{"formula": "α-Al2O3", "sg": "R-3c", "case": "N_O–Zn_Al, charge 0, spin 1, about C1 symmetry, nucleus: Al with 5 O at 1.84 to 1.96 Å and 1 N at 1.94 Å, 1.94 Å from the atom with the most spin", "xc": "HSE06", "remark": "the isotropic part lacks core polarization", "smallest-magnitude principal component of A(²⁷Al) [MHz]": -8.78, "principal ²⁷Al hyperfine coupling of second-largest magnitude [MHz]": -15.8, "aluminum-27 A-tensor principal value with the largest magnitude [MHz]": -15.9}
{"formula": "a bilayer of GaSe-type GaInSe2 (Se-In-Ga-Se from the bottom) on SnSe2 in AbC AccA stacking", "case": "sites lettered from the bottom, anions in capitals, strained to a common lattice", "xc": "LDA", "remark": "not checked against measurements", "interlayer spacing d (between the facing atomic planes) [angstrom]": 2.889, "change in electrostatic potential from the bottom vacuum to the top vacuum [mV]": 358.1, "rigid-layer shear (C) mode frequency [cm-1]": 15.9, "ω_LBM (rigid layers) [cm-1]": 27.8}